First-principles data

| formula | case | theory | remark | result |
|---|---|---|---|---|
| amorphous gallium zinc oxide with an atomic Ga:Zn ratio of 5:1 | Ga atom (neighbours O at 1.85, 1.87, 1.92, 1.96 and 2.07 Å; nearest metal Ga at 2.89 Å), pristine structure from quench run 6 | r2SCAN | not checked against measurements; a learned potential made the glass | initial-state gallium 1s core-electron binding energy minus its mean value in the film without defects -0.34 eV |
| amorphous In-Ga-Zn oxide (In:Ga:Zn = 2:3:1) | Ga atom (bonded to 5 O; 3.55 Å from the defect) at an O vacancy holding one H (charge -1; as H on metal; the missing O was bonded to 2 In and 2 Ga; nearest metals In at 1.6 Å, In at 2.1 Å, Ga at 2.2 Å, Ga at 2.3 Å and Zn at 3.4 Å) | r2SCAN | not checked against measurements; a learned potential made the glass; metals trap two of the electrons, and in HSE06 such forms are almost never as stable as charge +1; without the cell's charged background, about 0.2 eV higher per unit of positive charge; with the core hole its sign may differ | initial-state gallium 1s core-electron binding energy minus its mean value in the film without defects 0.10 eV; initial-state ΔBE(Ga 1s) vs. the same atom without the defect 0.01 eV |
| amorphous gallium zinc oxide with an atomic Ga:Zn ratio of 1:1 | Ga atom (bonded to 4 O; 3.73 Å from the defect) at an O vacancy (charge +2; the missing O was bonded to 2 Ga and 1 Zn; nearest metals Zn at 2.1 Å, Ga at 2.1 Å, Ga at 2.5 Å, Ga at 3.1 Å and Ga at 3.7 Å) | r2SCAN | not checked against measurements; a learned potential made the glass; includes a lasting rearrangement of the glass; without the cell's charged background, about 0.2 eV higher per unit of positive charge; with the core hole its sign may differ | initial-state gallium 1s core-electron binding energy minus its mean value in the film without defects -0.25 eV; initial-state ΔBE(Ga 1s) vs. the same atom without the defect -0.28 eV |
| amorphous In-Ga oxide (In:Ga = 1:5) | Ga atom (bonded to 5 O; 3.98 Å from the defect) at an O vacancy (charge +2; the missing O was bonded to 1 In and 2 Ga; nearest metals Ga at 2.2 Å, Ga at 2.4 Å, Ga at 2.8 Å, Ga at 2.8 Å and In at 2.9 Å) | r2SCAN | not checked against measurements; a learned potential made the glass; without the cell's charged background, about 0.2 eV higher per unit of positive charge; with the core hole its sign may differ | initial-state gallium 1s core-electron binding energy minus its mean value in the film without defects 0.02 eV; initial-state ΔBE(Ga 1s) vs. the same atom without the defect 0.16 eV |
| glassy Ga2O3 | Ga atom (bonded to 6 O; 3.44 Å from the defect) at an O vacancy holding two H (charge 0; as two H on metals; the missing O was bonded to 3 Ga; nearest metals Ga at 1.8 Å, Ga at 1.9 Å, Ga at 2.0 Å, Ga at 2.8 Å and Ga at 3.2 Å) | r2SCAN | not checked against measurements; a learned potential made the glass; with the core hole its sign may differ | initial-state gallium 1s core-electron binding energy minus its mean value in the film without defects -0.64 eV; initial-state ΔBE(Ga 1s) vs. the same atom without the defect -0.03 eV |
| amorphous phase of In-Ga-Zn-O with 1:4:1 cation stoichiometry | Ga atom (bonded to 4 O; 3.38 Å from the defect) at an O vacancy holding two H (charge 0; as two H on metals; the missing O was bonded to 1 In, 1 Ga and 1 Zn; nearest metals Zn at 2.1 Å, Ga at 2.2 Å, In at 2.6 Å, Ga at 2.8 Å and Zn at 3.1 Å) | r2SCAN | not checked against measurements; a learned potential made the glass; with the core hole its sign may differ | initial-state gallium 1s core-electron binding energy minus its mean value in the film without defects 0.47 eV; initial-state ΔBE(Ga 1s) vs. the same atom without the defect 0.07 eV |
| amorphous In-Ga oxide (In:Ga = 1:2) | Ga atom (bonded to 5 O; 2.31 Å from the defect) at interstitial H (charge -1; as a hydroxyl; nearest metals Ga at 2.3 Å, Ga at 2.5 Å, Ga at 2.5 Å, Ga at 2.6 Å and In at 3.0 Å) | r2SCAN | not checked against measurements; a learned potential made the glass; metals trap two of the electrons, and in HSE06 such forms are almost never as stable as charge +1; includes a lasting rearrangement of the glass; without the cell's charged background, about 0.2 eV higher per unit of positive charge; with the core hole its sign may differ | initial-state gallium 1s core-electron binding energy minus its mean value in the film without defects 0.19 eV; initial-state ΔBE(Ga 1s) vs. the same atom without the defect -0.03 eV |
| amorphous gallium zinc oxide with an atomic Ga:Zn ratio of 2:1 | Ga atom (bonded to 6 O; to 5 O without the defect; 2.70 Å from the defect) at an O vacancy holding two H (charge +2; as one H on metal and a hydroxyl; the missing O was bonded to 2 Ga and 1 Zn; nearest metals Ga at 1.7 Å, Zn at 2.0 Å, Ga at 2.5 Å, Zn at 2.9 Å and Ga at 3.1 Å) | r2SCAN | not checked against measurements; a learned potential made the glass; includes a lasting rearrangement of the glass; without the cell's charged background, about 0.2 eV higher per unit of positive charge; with the core hole its sign may differ | initial-state gallium 1s core-electron binding energy minus its mean value in the film without defects 0.26 eV; initial-state ΔBE(Ga 1s) vs. the same atom without the defect 0.26 eV |